Crystal; Symmetry; Case; Method; Result
CuAl2-type Ta2Ni(101) surface; -; 5.8 Å film; DFT-PBE; "average distance from each atom to its closest neighbor 2.539 Å; film thickness measured between the outermost atomic centers 4.132 Å; separation of the closest pair of atoms 2.469 Å"
delafossite PtCoO2(11-20) surface; -; 4.2 Å film; DFT-PBEsol; "average distance from each atom to its closest neighbor 1.865 Å; film thickness measured between the outermost atomic centers 2.777 Å; separation of the closest pair of atoms 1.827 Å"
AuCu2; P-3m1; (11-20) surface, 7.0 Å film; DFT-PBE; "average distance from each atom to its closest neighbor 2.526 Å; film thickness measured between the outermost atomic centers 5.737 Å; separation of the closest pair of atoms 2.438 Å"
BiSI; Pnma; (010) surface, 4.2 Å film; DFT-PBE; "average distance from each atom to its closest neighbor 2.766 Å; film thickness measured between the outermost atomic centers 3.597 Å; separation of the closest pair of atoms 2.550 Å"
CsSc3Au2Te6; C2/m; (110) surface, 12.0 Å film; DFT (LDA); "average distance from each atom to its closest neighbor 2.802 Å; film thickness measured between the outermost atomic centers 12.20 Å; separation of the closest pair of atoms 2.580 Å"
ordered PdGe0.5Si0.5(100) surface; Pmn21; 6.9 Å film; DFT-PBEsol; "average distance from each atom to its closest neighbor 2.409 Å; film thickness measured between the outermost atomic centers 5.203 Å; separation of the closest pair of atoms 2.348 Å"
chalcopyrite copper aluminium ditelluride(110) surface; -; 8.5 Å film; DFT-PBEsol; "average distance from each atom to its closest neighbor 2.537 Å; film thickness measured between the outermost atomic centers 7.154 Å; separation of the closest pair of atoms 2.487 Å"
WMoIn2As2(100) surface; C2/m; 14.0 Å film; DFT-PBEsol; "average distance from each atom to its closest neighbor 2.664 Å; film thickness measured between the outermost atomic centers 15.12 Å; separation of the closest pair of atoms 2.548 Å"
AlBNP(010) surface; Cm; 4.6 Å film; DFT-PBEsol; "average distance from each atom to its closest neighbor 1.695 Å; film thickness measured between the outermost atomic centers 3.980 Å; separation of the closest pair of atoms 1.434 Å"
Bi2Te2Se; R3m; sheet, 2 layers; PBE+D3(BJ); "average distance from each atom to its closest neighbor 3.022 Å; thickness t measured between outermost atomic centres 17.33 Å; average layer-to-layer distance 9.910 Å"
ordered NaCl0.6Br0.4(100) surface; C2/m; 9.1 Å film; DFT-PBEsol; "average distance from each atom to its closest neighbor 2.755 Å; film thickness measured between the outermost atomic centers 8.482 Å; separation of the closest pair of atoms 2.668 Å"
rhombohedral caesium germanium chloride(11-20) surface; -; 7.7 Å film; DFT (r2SCAN); "average distance from each atom to its closest neighbor 2.574 Å; film thickness measured between the outermost atomic centers 6.796 Å; separation of the closest pair of atoms 2.317 Å"
PdNiGeSi(010) surface; P21/m; 3.4 Å film; DFT-PBEsol; "average distance from each atom to its closest neighbor 2.253 Å; film thickness measured between the outermost atomic centers 3.066 Å; separation of the closest pair of atoms 2.178 Å"
CuPt-ordered In0.5Ga0.5As(11-20) surface; -; 8.4 Å film; DFT-PBE; "average distance from each atom to its closest neighbor 2.522 Å; film thickness measured between the outermost atomic centers 7.152 Å; separation of the closest pair of atoms 2.465 Å"
AuCu3Sn4(010) surface; C2/m; 10.5 Å film; DFT-PBEsol; "average distance from each atom to its closest neighbor 2.578 Å; film thickness measured between the outermost atomic centers 8.325 Å; separation of the closest pair of atoms 2.505 Å"
HfTaNbC3(110) surface; I4mm; 9.1 Å film; DFT-PBE; "average distance from each atom to its closest neighbor 2.170 Å; film thickness measured between the outermost atomic centers 6.903 Å; separation of the closest pair of atoms 2.057 Å"